Calculations on a surface Hf atom (bonded to 6 O, and to O of the adsorbate; 1.5 Å below the adsorbate-free surface's top heavy atom) beside the adsorbed product of the step O-MoCl4* + H2O → O-MoCl3(OH)* + HCl (earlier: MoCl5 binds at O-H and loses Cl as HCl) on hydroxylated monoclinic HfO₂(1̄11) surface (2.3 terminal OH/nm², 2.3 bridging OH/nm²) (coverage 0.76 per nm²) with PBEsol ΔSCF on r2SCAN+rVV10 geometries (remark: its lab check passed, but had no case like this; its calibration, in a metal, may not carry over; the product may have lower forms; less sure for a transition metal in a compound) yield a core-level Hf 4f7/2 binding energy (from the vacuum level of the adsorbate-free surface, calibrated to one measured line) of 21.25 eV.

Calculations on HCl-mediated Al–O bond scission in the Al₂O₃ model cluster AlF₂(H₂O)-OAl(OH)₂(H₂O) in water (3 further explicit waters, etchant at 1 mol/L, its parts already together, a path on which the metal first binds the new group) with ωB97M-V/SMD//B3LYP-D4 (remark: this method missed its lab check; the metal has fewer neighbors than in many solids, so may react far more easily than its film; the metal may hold too few waters; ωB97M-V's barriers on metals are below measured ones; forms with a further bridge, which can be much lower, were left out) yield a gas-phase electronic part of the Gibbs energy barrier at 25 °C of 33.7 kJ/mol, a continuum solvation part of the Gibbs energy barrier at 25 °C of 36.3 kJ/mol, a zero-point part of the Gibbs energy barrier at 25 °C of -6.3 kJ/mol, a thermal enthalpy part of the Gibbs energy barrier at 25 °C of -0.4 kJ/mol and an entropic (-TΔS) part of the Gibbs energy barrier at 25 °C of -1.0 kJ/mol.

With r2SCAN+rVV10, we obtain for polar orthorhombic (Pca21) HfO2 with Y on 6.25% of the cation sites and compensating vacancies on 1.56% of the O sites ((111) film at +1% biaxial strain, one quasi-random Hf30Y2O63 cell, uniform polarization reversal with oxygen crossing the cation planes, through Pbcm) (remark: not checked against measurements) a switching barrier of 170.2 meV per formula unit, an energy of the reversed state relative to the start, with the dopants left in place of 0.3 meV per formula unit, a spontaneous polarization (half the charge switched along c) of 68.6 μC/cm² and a spontaneous polarization (normal to the film) of 39.5 μC/cm².

With ωB97M-V/SMD//B3LYP-D4, we obtain for aqueous acid attack by H₃O⁺ on cluster-modeled MoO₃ (MoO₂(OH)-OMoO₂OH) with hydrolytic Mo-O bond rupture (6 further explicit waters, etchant at 1 mol/L, hydrolysis) (remark: this method missed its lab check; includes the metal's uptake of water; the metal may hold too few waters; forms with a further bridge, which can be much lower, were left out) a Gibbs energy of the reactant complex relative to the separated reactants (25 °C) of -10.0 kJ/mol, a Gibbs energy of the transition state relative to the separated reactants (Mo-O breaks, 25 °C) of 28.3 kJ/mol and a Gibbs energy of the product complex relative to the separated reactants (25 °C) of 16.5 kJ/mol.

Calculations on the (Va(Al)–Ga(Al)) defect complex in wurtzite aluminum nitride (charge 0, spin 3/2, about Cs symmetry) with r2SCAN on HSE06 geometries yield a net spin on all the Al atoms of 0.00 electrons, a net spin on all the Ga atoms of 0.00 electrons and a net spin on all the N atoms of 3.00 electrons.

Calculations on substitutional W on an Ga site with added F near the amorphous HfO₂/amorphous InGaZnO₄ interface (6.1 Å into the amorphous InGaZnO4 from interface 1) with HISS (remark: one site in one model; shallow levels aren't counted; includes a wider rearrangement of the stack) yield a stable charge across the gap of amorphous InGaZnO4 of 2 e.

With LAK on r2SCAN geometries, we obtain for a Ga atom (bonded to 4 O at 1.81 to 1.86 Å) in amorphous Ga2O3 (defect-free, quenched sample 8) (remark: such values missed their lab check; a learned potential made the glass) a quadrupole coupling C_Q of ⁷¹Ga of -14.4 MHz.

Calculations on gaseous V(O)Me3 (name: trimethyloxovanadium) with binary-encounter-Bethe (BEB) theory on Hartree-Fock orbitals with an ωB97M-V threshold (remark: not checked against measurements) yield an electron-impact ionization rate coefficient (Maxwellian electrons, kT = 2 eV) of 2.2e-16 m³/s, an electron-impact ionization rate coefficient (Maxwellian electrons, kT = 3 eV) of 2.1e-15 m³/s and an electron-impact ionization rate coefficient (Maxwellian electrons, kT = 5 eV) of 1.5e-14 m³/s.

Calculations on tetragonal (P42/nmc) HfO2 with Y on 3.12% of the cation sites and P on 3.12% of the cation sites (stress-free, one quasi-random Hf30YPO64 cell) with r2SCAN (remark: the same calculation in r2SCAN+rVV10 missed its lab check; the tetragonal cell has distorted in this method) yield an energy relative to the polar Pca21 phase of -9.2 meV per formula unit.

With r2SCAN, we obtain for a Ga atom (bonded to 4 O; 3.53 Å from the defect) at an O vacancy holding one H (charge -1; as H on metal; the missing O was bonded to 2 In and 1 Ga; nearest metals Zn at 1.6 Å, Ga at 1.7 Å, In at 2.3 Å, In at 2.5 Å and In at 3.7 Å) in amorphous indium gallium zinc oxide with an atomic ratio of In:Ga:Zn = 1:2:1 (remark: not checked against measurements; a learned potential made the glass; metals trap two of the electrons, and in HSE06 such forms are almost never as stable as charge +1; without the cell's charged background, about 0.2 eV higher per unit of positive charge; with the core hole its sign may differ) an initial-state Ga 1s binding-energy shift (relative to its element's mean in the defect-free film) of 0.13 eV and an initial-state Ga 1s binding-energy shift (relative to the same atom without the defect) of 0.14 eV.

With r2SCAN, we obtain for C on O's site with added H near the interface of amorphous Al2O3 on amorphous InGaZnO4 (6.9 Å into the amorphous InGaZnO4 from interface 1) (remark: one site in one model; includes a wider rearrangement of the stack; an unsure charge correction; the passivant doesn't stay bonded at the defect; its depth differs with its charge; not checked against measurements) a binding energy (positive if bound) relative to a free H atom (Fermi level at the VBM of amorphous InGaZnO4) of 4.73 eV, a binding energy (positive if bound) relative to a free H atom (Fermi level at mid-gap of amorphous InGaZnO4) of 3.97 eV and a binding energy (positive if bound) relative to a free H atom (Fermi level at the CBM of amorphous InGaZnO4) of 3.22 eV.

With r2SCAN, we obtain for an O atom (bonded to 2 In and 2 Zn; 3.59 Å from the defect) at an O vacancy (charge +2; the missing O was bonded to 2 In and 2 Zn; nearest metals Zn at 2.1 Å, Zn at 2.2 Å, In at 2.3 Å, In at 2.8 Å and In at 3.3 Å) in non-crystalline In-Zn oxide of metal composition In:Zn = 1:1 (remark: such values missed their lab check; a learned potential made the glass) a quadrupole coupling C_Q of ¹⁷O of 3.61 MHz and a field-gradient asymmetry η of 0.47.

With LAK on r2SCAN geometries, we obtain for an H atom (neighbours In at 1.91 Å (which has 3 O), Zn at 1.99 Å (4 O), Zn at 2.07 Å (4 O); nearest O at 2.47 and 2.48 Å) at an O vacancy with one H 3.6 Å away (charge 0; as H on metal; the missing O was bonded to 3 In; the metals nearest to the vacant site are In at 2.0 Å, In at 2.0 Å, In at 2.7 Å, In at 3.4 Å and In at 3.5 Å) in non-crystalline In-Zn oxide of metal composition In:Zn = 2:1 (remark: not checked against measurements; a learned potential made the glass; it may ionize in a larger cell; this form is never the stable one in HSE06) an isotropic ¹H hyperfine coupling of 40.3 MHz, a principal ¹H hyperfine value (smallest in size) of 39.0 MHz, a principal ¹H hyperfine value (middle in size) of 39.4 MHz and a principal ¹H hyperfine value (largest in size) of 42.5 MHz.

With r2SCAN ΔSCF on HSE06 geometries, we obtain for an O atom (bonded to 2 Si at 1.62 to 1.63 Å with an angle of 151°; 2.3 Å from the defect's centre; 0.3 Å into the amorphous Si4O5N2 from the interface) at interstitial H (charge +1; 1.3 Å into the Si from the interface) in a stack of Si₄O₅N₂-covered Si(001) (remark: atoms' shifts narrowly missed their lab check; one small model of the interface) a core-level O 1s binding-energy shift (relative to the same atom without the defect) of 0.70 eV.

With r2SCAN, we obtain for the Feᵢ defect in Ti₂AlN [P6₃/mmc] (remark: not checked against measurements) a solution energy (against bulk Fe) of 2.18 eV.

Calculations on an O atom (bonded to 2 Ga and 1 Zn at 1.87 to 1.92 Å) in amorphous In-Ga-Zn oxide (In:Ga:Zn = 1:4:1) (defect-free, quenched sample 6) with LAK on r2SCAN geometries (remark: such values missed their lab check; a learned potential made the glass) yield a quadrupole coupling C_Q of ¹⁷O of 6.09 MHz.

With LAK on r2SCAN geometries, we obtain for an O atom (bonded to 3 In and 1 Zn; 3.39 Å from the defect) at an O vacancy with two H 4.1 and 4.2 Å away (charge 0; as two H on metals; the missing O was bonded to 4 In; the metals nearest to the vacant site are In at 2.3 Å, In at 2.6 Å, In at 2.6 Å, In at 2.8 Å and Zn at 3.0 Å) in amorphous In-Zn oxide (In:Zn = 1:2) (remark: such values missed their lab check; a learned potential made the glass) a quadrupole coupling C_Q of ¹⁷O of 2.12 MHz.

With PBEsol on HSE06 geometries, we obtain for C on O's site in hexagonal La2O3 [P-3m1] (charge 0, spin 1, on the O site with 6 La at a mean 2.73 Å, about C2h symmetry, nucleus: O with 4 La at 2.34 to 2.44 Å, 5.08 Å from the atom with the most spin, mean of 2 alike) an isotropic ¹⁷O hyperfine coupling a of -1.22 MHz, an axial ¹⁷O hyperfine coupling b (A∥ = a + 2b) of -0.68 MHz, a quadrupole coupling eQVzz/h of ¹⁷O of -0.50 MHz and a net spin on the atom (in its Voronoi cell) of 0.008 electrons.

Calculations on the etch step ClF3(g) → ClF2 (near the surface, with no covalent bond to it) + F (on 1 Se), where the ClF2 is held as an anion (ClF3 breaking its Cl-F bond) on monolayer WSe2 (1.51 nm² cell) with RPBE//r2SCAN+rVV10 (remark: not checked against measurements) yield an adsorption energy before reaction (negative if bound) of -0.01 eV and a reaction energy (from the separated reactants to the product) of -0.10 eV.

Calculations on substitutional Al on the Si site near the interface of SiO₂ on the polar faces of Al₀.₂₅Ga₀.₇₅N (1.3 Å into the amorphous SiO2 from interface 2, the N face, (000-1), of Al0.25Ga0.75N against SiO2, at a site bonded to 1 N + 3 O) with HSE06 (remark: one site in one model; involves a charge at which the stack's own anions bond to each other; this method missed its lab check; includes rebonding) yield a mass-weighted displacement ΔQ between the charge states (+1/0) of 12.4 amu^½ Å.

Calculations on the gas-phase dissociation Ni(CO)2(NCMe)⁻ → Ni(CO)(NCMe)⁻ (rearranged) + CO (NCMe: acetonitrile) with ωB97M-V//ωB97X-D3(BJ) (remark: not checked against measurements; the double hybrid and the other functionals disagree; the ion may have a lower form) yield a dissociation energy at 0 K of 0.90 eV.

With r2SCAN+rVV10 on rescaled rev-vdW-DF2 geometries, we obtain for the atomic P adsorbate on the NiAl (110) facet terminated by both Al and Ni (1.4 P atoms/nm², most stable site) (remark: the same calculation in rev-vdW-DF2 missed its lab check on pure metals) an adsorption energy (P taken from gaseous PH3 minus 3/2 H2, negative if exothermic) of -1.00 eV.

Calculations on the Cᵢ defect in alpha-aluminum oxide (in its lowest form at each charge) with HSE06 (remark: a doubtful state; not checked against measurements) yield a lowest principal value of the elastic dipole (positive if it expands the crystal) (charge -2, Fermi level at the valence band top) of 3.4 eV, a middle principal value of the elastic dipole (positive if it expands the crystal) (charge -2, Fermi level at the valence band top) of 33.1 eV and a highest principal value of the elastic dipole (positive if it expands the crystal) (charge -2, Fermi level at the valence band top) of 38.2 eV.

With transition-state theory with Eckart tunneling on ωB97M-V//ωB97X-D3(BJ), we obtain for the gas-phase conversion of Ta(NH₂)Cl₄ to Ta(NH₂)₂Cl₃ via protonolysis by NH₃ with release of HCl (remark: this method missed its lab check on rates) a log10 of the rate constant in cm³ molecule⁻¹ s⁻¹ (100 °C, high-pressure limit) of -19.8, a log10 of the rate constant in cm³ molecule⁻¹ s⁻¹ (200 °C, high-pressure limit) of -18.4, a log10 of the rate constant in cm³ molecule⁻¹ s⁻¹ (300 °C, high-pressure limit) of -17.5 and a log10 of the rate constant in cm³ molecule⁻¹ s⁻¹ (400 °C, high-pressure limit) of -16.7.

With PBE0-D3(BJ)/SMD//B3LYP-D4, we obtain for the hydrolytic splitting of the Ge–Ge bond of the Ge model cluster Ge(GeH₃)₂(OH)-GeH₃ in water with the help of NH₃ (3 further explicit waters, etchant at 1 mol/L, associative path) (remark: this method missed its lab check) a Gibbs energy of the reactant complex relative to the separated reactants (25 °C) of 12.5 kJ/mol, a Gibbs energy of the first intermediate relative to the separated reactants (adduct, 25 °C) of 66.2 kJ/mol, a Gibbs energy of the second transition state relative to the separated reactants (Ge-Ge breaks, 25 °C) of 99.2 kJ/mol, a Gibbs energy of the second intermediate relative to the separated reactants (with the bond broken and a new group on the center, 25 °C) of 89.9 kJ/mol, a Gibbs energy of the third transition state relative to the separated reactants (H transfer, 25 °C) of 108.9 kJ/mol and a Gibbs energy of the product complex relative to the separated reactants (25 °C) of 28.7 kJ/mol.

With rev-vdW-DF2 with HSE06 band edges, we obtain for the Mnᵢ defect in ordered Ga₀.₁₂₅Al₀.₈₇₅N [Cm] (an ordered alloy, with the pure elements as reservoirs) (remark: a lower state may be missing; not checked against measurements) a formation energy with Fermi level in mid gap of 5.63 eV and a most stable charge with Fermi level in mid gap of 1 e.

With r2SCAN, we obtain for As_Ga at the Ga core of the 90° Shockley partial dislocation in gallium(III) phosphide [F4̄3m] (Burgers vector 1/6⟨112⟩, line along ⟨110⟩, glide plane (111), core structure: glide set, with the double-period reconstruction, one defect per 15.4 Å of line) (remark: not checked against measurements; includes the potential of a charged line, which depends on the cell) a transition level above the bulk valence band (+2/+1, at the core) of 0.88 eV and a transition level above the bulk valence band (+1/0, at the core) of 1.16 eV.

Calculations on the etch step CH3F(g) → CH3 (on 2 Ag) + F (on 3 Ag) (CH3F breaking its C-F bond) on bare Ag(111) surface (1.15 nm² cell) with r2SCAN+rVV10 yield a Bader charge of the reacting Ag atom at the transition state of 0.12 e, a Bader charge of the reacting C atom at the transition state of 0.05 e and a Bader charge of the reacting F atom at the transition state of -0.68 e.

Calculations on a regular arsenic-arsenic bond near the interface of Al₂O₃ with the arsenic-terminated (001) face of GaAs (1.0 Å into the GaAs from interface 1, the upper As-terminated (001) face of GaAs against Al2O3) with r2SCAN (remark: one site in one model; shallow levels aren't counted) yield a stable charge across the gap of GaAs of 0.00 e.

With r2SCAN+rVV10 on rev-vdW-DF2 geometries, we obtain for an ordered monolayer of the phosphonic acid C8H19O3P (R-PO(OH)2 → RPO3* + H2, R = octyl) on pristine Ni(111) (3.85 molecules per nm², 1 per cell) (remark: this kind of calculation missed its lab check; such changes were mostly too negative) a change in work function on coating of -0.39 eV.

With r2SCAN, we obtain for an O atom (bonded to 1 Ga and 3 Zn; 3.96 Å from the defect) at an O vacancy with one H 3.5 Å away (charge -1; as H on metal; the missing O was bonded to 3 In and 1 Ga; the metals nearest to the vacant site are In at 1.6 Å, In at 1.8 Å, In at 2.2 Å, Zn at 3.5 Å and Ga at 3.6 Å) in non-crystalline InGaZnO₄ (remark: such values missed their lab check; a learned potential made the glass; metals trap two of the electrons, and in HSE06 such forms are almost never as stable as charge +1) a quadrupole coupling C_Q of ¹⁷O of 1.06 MHz and a field-gradient asymmetry η of 0.68.

With TASK, we obtain for a regular Ga atom (as a self-trapping site) near the interface of amorphous SiO2 on amorphous InGaZnO4 (5.4 Å into the amorphous InGaZnO4 from interface 1, at a site bonded to 4 O) (remark: one site in one model; shallow levels aren't counted) a stable charge across the gap of amorphous InGaZnO4 of 0.00 e.